When the gas-phase DEA reaction e⁻ + GeO → Ge + O⁻ is calculated with ωB97M-V//ωB97X-D3(BJ) (remark: not checked against measurements; an atom's spin-orbit lowering may be too small), the thermochemical threshold at 0 K is 5.16 eV.
We ran r2SCAN+rVV10 on one Na atom on free-standing monolayer 1H-WSe2 with one W vacancy (at the transition state for passing through) and found that its z − z_mid, with z_mid the mid-plane of the sheet is 1.86 Å, its net Bader charge of Na is 0.82 e, its Hirshfeld moment on Na is 0.00 μ_B, its total magnetic moment is 1 μ_B, its shortest Na-Se distance is 2.49 Å and its energy cost of deforming the sheet is 1.36 eV.
When the reaction Zr(HCOO)4* + 4 H* (on O) → Zr vacancy holding 4 H + Zr(HCOO)4(g) at a top Zr atom (originally bonded to 6 O) on clean monoclinic ZrO2(-111) surface (1.33 nm² cell) is calculated with r2SCAN+rVV10 (remark: not checked against measurements; a state may be metastable), the desorption energy of the volatile etch product is 5.89 eV.
When the reaction O-H* + Ru(tmm)(CO)3 → O-Ru(CO)3(tmm·H)* (Ru(tmm)(CO)3 = tricarbonyl(trimethylenemethane)ruthenium) on amorphous MoO3 with 4.1 OH/nm² (model of the native oxide on Mo) (1.46 nm² cell, gas at 10 Pa) is calculated with transition-state theory on r2SCAN+rVV10 (remark: this method missed its lab check on sticking probabilities; one patch of a glass that a learned potential made), the Arrhenius parameter E_a for the rate constant from the adsorbed state at 250 °C is 0.73 eV, the log10 of the frequency factor for reaction of the adsorbed molecule in s⁻¹ at 250 °C is 12.9, the log k (base 10, k in s⁻¹) for the surface reaction from the adsorbed state at 250 °C is 5.9, the log10 of the reverse rate constant in s⁻¹ at 250 °C is 0.7 and the log10 of the gross forward rate per site in s⁻¹ at 250 °C, not corrected for the reverse reaction is -0.9.
When a Zr–O defect pair (Zr_Si–O_i) in alpha-quartz SiO2 in P3_221 (charge 0, atom: O with 1 O at 1.52 Å, 1 Si at 1.68 Å and 1 Zr at 2.17 Å, bonded to the defect's own O) is calculated with r2SCAN, the QTAIM atomic charge of O in the ground state is -0.89 e and the defect-induced change in the Bader charge on oxygen is 0.73 e.
We ran r2SCAN on a Zn atom (bonded to 4 O; 3.50 Å from the defect) at interstitial H (charge -1; as H on metal; nearest metals Zn at 1.7 Å, Zn at 1.7 Å, Ga at 2.2 Å, In at 2.8 Å and In at 3.0 Å) in amorphous InGaZnO4 (remark: not checked against measurements; a learned potential made the glass; usually not the lowest form at this charge; without the cell's charged background, about 0.2 eV higher per unit of positive charge; with the core hole its sign may differ) and found that its Zn 1s binding energy shift in the initial-state approximation, relative to the Zn mean in the pristine film is -0.17 eV and its change in the atom's initial-state Zn 1s binding energy on introducing the defect is -0.07 eV.
When monoclinic (P21/c) Hf0.5Zr0.5O2 with Ga on 12.5% of the cation sites and compensating vacancies on 3.12% of the O sites (clamped to the polar phase's (001) plane at +2% biaxial strain, in its own lowest orientation, one quasi-random Hf14Zr14Ga4O62 cell) is calculated with PBEsol (remark: not checked against measurements), the shortest pseudocubic lattice parameter is 5.096 Å, the length of the middle pseudocubic axis is 5.114 Å and the longest pseudocubic axis is 5.349 Å.
When the N–Cs pair (neutral atoms, isolated) (lowest electronic state found, relative to the separate atoms) is calculated with scalar-relativistic MP2 (remark: not checked against measurements), the interaction potential at an internuclear distance of 0.5 Å is 789.7 eV, the interaction potential at an internuclear distance of 0.6 Å is 453.8 eV, the interaction potential at an internuclear distance of 0.7 Å is 277.5 eV, the interaction potential at an internuclear distance of 0.8 Å is 176.2 eV, the interaction potential at an internuclear distance of 0.9 Å is 112.0 eV and the interaction potential at an internuclear distance of 1 Å is 69.69 eV.
We ran r2SCAN with HSE06 band edges on a substitutional O impurity at the F site (O_F) in rutile MgF2 in P4_2/mnm (remark: this method missed its lab check on levels) and found that its ZPL energy for hole capture by the -1 charge state is 5.17 eV, its d_FC (hole capture, initial charge state -1) is 1.77 eV, its mean phonon energy ħω for hole capture at q = -1 is 62 meV, its lower limit of the Huang-Rhys parameter for hole capture at q = -1 is 28.4, its classical NMP hole-capture barrier (initial charge state -1) is 1.62 eV and its emission FWHM at room temperature for hole capture in charge state -1 is 0.86 eV.
When the Ca–Zn pair (neutral atoms, isolated) (lowest electronic state found, positive if the Zn end is positive) is calculated with scalar-relativistic r2SCAN, the dipole at 1.1 Å internuclear separation is -6.74 D, the dipole at 1.2 Å internuclear separation is -6.93 D, the dipole at 1.3 Å internuclear separation is -7.03 D, the dipole at 1.4 Å internuclear separation is -7.12 D, the dipole at 1.5 Å internuclear separation is -7.21 D and the dipole at 1.6 Å internuclear separation is -7.33 D.
When L10 TiGa in P4/mmm (r2SCAN structure) is calculated with r2SCAN + Boltzmann transport with a constant mean free path (remark: this method missed its lab check), the apparent carrier concentration from the magnitude of the mean Hall coefficient at 295 K is 18.7 ×10²² cm⁻³ and the Hall mobility at 295 K normalized to a 1 nm mean free path is 0.340 cm²/(V s).
When the fragmentation of surface-bound Mo(NH)Br2 into surface-bound MoBr2 and NH on the (001) face of beta-Mo2N terminated by molybdenum and nitrogen is calculated with r2SCAN+rVV10//rev-vdW-DF2 (remark: the same calculation in rev-vdW-DF2 missed its lab check; the saddle has no imaginary mode on a rigid slab), the activation energy (E_a) relative to the adsorbed reactant state is 0.81 eV.
We ran r2SCAN on cubic RuAl in Pm-3m (in tension along [221], other stresses relaxed) (remark: run without spin, though a magnetic state lies lower at the highest stress) and found that its frequency of the softest non-translational phonon mode in a small supercell under 10% tensile strain (negative values denote imaginary modes) is 2.27 THz and its frequency of the softest non-translational phonon mode in a small supercell under 12.5% tensile strain (negative values denote imaginary modes) is 1.54 THz.
We ran r2SCAN on Sc substituting for Al at the (110) antiphase boundary in cubic NiAl in Pm-3m (with a shift of 1/2[1-11], after sliding sideways from the ideal structure) and found that its QTAIM charge of Sc in the site adjacent to the fault plane is 1.45 e, its nearest-neighbor distance of Sc on the site nearest the fault plane is 2.521 Å, its Bader charge on Sc in the bulk-like region far from the fault is 1.48 e, its d_NN(Sc) far from the fault is 2.55 Å and its relaxation volume far from the fault is 7.5 Å3.
When the gas-phase dissociative electron attachment e⁻ + InBr3(OMe2) → InBr3⁻ + Me2O is calculated with PBE0-D3(BJ)//ωB97X-D3(BJ) (remark: not checked against measurements), the thermochemical threshold at 0 K is -1.56 eV.
We ran optB88-vdW//rev-vdW-DF2 on SiH3I* → SiH3* + I* on the Si-terminated CoSi2(111) surface (remark: the same calculation in rev-vdW-DF2 missed its lab check) and found that its activation energy (E_a) relative to the adsorbed reactant state is 0.58 eV and its E_TS − E(gas-phase reactant) is 0.12 eV.